DFT results

GW (G0W0 from PBEsol) predicts that HfZrSnGeO$_8$ in Pm (under uniaxial strain of -1.5% in the [001] direction) has a calculated E$_{gap}$ of 3.85 eV.
r2SCAN+D3(BJ) gives covellite CuS in P63/mmc an electronic DOS in a window of about ±0.4 eV centered on the Fermi energy of 0.309 states/eV per atom.
PET-OMAD-S (machine-learned potential) predicts that MgCo$_6$Ge$_6$ in P6/mmm (-3% isotropic strain within the (0001) plane) has an E$_{strained}$ − E$_{unstrained}$ of 26.04 meV/atom and a mean in-plane normal stress in the tension-positive convention of -11.66 GPa.
DFT (PBEsol) gives Si5C3Ge2 in Imm2 (+2% biaxial strain in the (001) plane) an electronic DOS in a window of about ±0.2 eV centered on the Fermi energy of 0.145 states/eV per atom, an E$_{strained}$ − E$_{unstrained}$ of 7.321 meV/atom and a mean in-plane normal stress in the tension-positive convention of 4.524 GPa.